crystal  space group  functional  remark  K/μ  compressional wave velocity [km/s]  transverse elastic wave velocity vt [km/s]  average elastic wave velocity vm [km/s]  T_Debye [K]  minimum lattice contribution to the thermal conductivity [W m-1 K-1]
Co3VSe4  R3m  DFT-r2SCAN  -  1.67  3.55  2.05  2.27  246  0.56
Y12Fe2In3  I4/mmm  DFT-r2SCAN  metallic, and in good metals electrons carry most of the heat  1.55  4.20  2.47  2.74  268  0.55
Ti2Ta3Mo4  P-3m1, trigonal  DFT-r2SCAN  metallic, and in good metals electrons carry most of the heat  3.59  4.91  2.21  2.50  292  0.80
MoPt2Zn  P4/mmm, tetragonal  DFT-r2SCAN  metallic, and in good metals electrons carry most of the heat  2.21  4.86  2.58  2.88  350  0.93
BaTiNiAs2  I-4m2, tetragonal  DFT-r2SCAN  -  2.02  4.36  2.38  2.66  284  0.65
ScIrSn2  Cmcm  DFT-r2SCAN  metallic, and in good metals electrons carry most of the heat  3.06  4.24  2.02  2.28  248  0.62
La2MgO4  Cmce, orthorhombic  DFT-r2SCAN  -  1.64  6.07  3.52  3.90  485  1.3
Na6PbBr8  Fm-3m, cubic  r²SCAN+rVV10  -  1.68  3.04  1.75  1.94  191  0.40
SrAlO(BO3)  Pccn  DFT-r2SCAN  -  3.12  5.48  2.60  2.92  369  1.1
CaSc2MoO6  P1, triclinic  r²SCAN+U  -  2.36  7.72  4.02  4.50  580  1.6
BiSb3Te6  R3m, rhombohedral  r²SCAN+rVV10  -  1.54  2.92  1.72  1.91  177  0.34
C8H8CdN6S2  P21/c, monoclinic  r²SCAN+rVV10  -  2.12  3.56  1.91  2.14  280  0.80
strontium nitride chloride (Sr2NCl)  R-3m, rhombohedral  DFT-r2SCAN  -  1.62  4.89  2.85  3.16  331  0.73
Cu2PtF6  C2/c, monoclinic  r²SCAN+rVV10  -  3.22  3.69  1.73  1.95  251  0.74
Ba3Sr4Sn4  Immm, orthorhombic  DFT-r2SCAN  -  1.69  3.19  1.84  2.04  176  0.32
In2SiO5  Pnnm, orthorhombic  DFT-r2SCAN  -  2.42  6.02  3.10  3.48  426  1.2